First-principles data

1. FeCoCsO4 in No. 149: r2SCAN meta-GGA calculated least direct gap 1.20 eV
2. Th2BiO2 in No. 139: HSE06 hybrid DFT calculated band gap 0.07 eV
3. FeLi2O3 in No. 146: r2SCAN+U volume 8.6 Å³ per atom
4. PtNi3Na3O8 in No. 2: r2SCAN+U (remark: the magnetic order is undecided) largest atomic moment 1.67 μB, magnetisation 0.21 T, size of the spin polarisation at Fermi level 100 %, lead of parallel spins over the best other order 0.0 meV per magnetic atom
5. PdNbSi in No. 62: DFT (PBE) formation energy -0.69 eV per atom
6. MgMn6In2Ga2Sn2 in P6/mmm: r2SCAN meta-GGA density 6.71 g/cm³, cohesive energy 3.01 eV/atom, states at Fermi level 0.686 per eV per atom
7. Cd2SnSe4 in I-4: r2SCAN+rVV10 calculated band gap 1.19 eV
8. Ba8Sr4Au3 in P-3m1: r2SCAN meta-GGA largest atomic moment 0.09 μB, magnetisation 0.03 T, size of the spin polarisation at Fermi level 3 %, lead of parallel spins over the best other order 39 meV per magnetic atom
9. Rh4NbHfB4 in No. 1: r2SCAN meta-GGA formation energy -0.71 eV per atom
10. GaNiV in No. 216: r2SCAN meta-GGA formation energy -0.25 eV per atom
11. RhPdKF6 in No. 47: HSE06 hybrid DFT magnetic moment 0.00 μB per atom
12. Sr4NaN2I3 in No. 160: r2SCAN meta-GGA energy above competing phases 23 meV/atom
13. MoCu2O4 in No. 141: r2SCAN meta-GGA formation energy -1.25 eV per atom
14. MnO(OH) (manganese(III) oxide hydroxide) in No. 33: r2SCAN+rVV10 formation energy -1.72 eV per atom; vs experiment: MnO(OH) (monoclinic, P21/c): formation enthalpy = -577 kJ/mol (298 K)
15. Zn2N2H14B2 in No. 1: DFT (PBE) formation energy -0.17 eV per atom
16. ZnGaAsTe in Pmn21: r2SCAN with spin-orbit coupling split-off energy of the valence edge in r2SCAN 0.610 eV, spin splitting at the valence edge in r2SCAN 1 meV, Rashba coefficient of the valence edge in r2SCAN 0.23 eV Å, share of the valence edge's spins on one axis in r2SCAN 97 %, overall share of the valence edge's spins on one axis in r2SCAN 92 %
17. TlLiSe2 in No. 164: r2SCAN+rVV10 volume 22.4 Å³ per atom
18. CuLu2O4 in No. 139: r2SCAN meta-GGA magnetic moment 0.00 μB per atom
19. BaAl2H8 in R-3m: G0W0 from r2SCAN, before the exciton calculated band gap by G0W0, before the exciton 6.33 eV
20. La3Mg in Pm-3m: r2SCAN meta-GGA shear modulus 19 GPa, Young's modulus 47 GPa
21. CoZnS2 in No. 33: r2SCAN+rVV10 largest atomic moment 2.25 μB, magnetisation 0.00 T, lead of parallel spins over the best other order -110 meV per magnetic atom
22. CsRbZrF6 in F-43m: r2SCAN meta-GGA density 3.28 g/cm³, energy above competing phases 42 meV/atom, cohesive energy 5.02 eV/atom
23. Fe6Co9Cu in Pm-3m, double counting: fixed, kelvin: 600: PBEsol+DMFT at 600 K with a fixed double counting magnetic ions' share of the states at the poorer edge of the gap by DMFT, taken as 0 if there is no gap or a wide band sets it 0.0 %
24. Cs3V2O5F5 in No. 2: HSE06 hybrid DFT calculated band gap 3.84 eV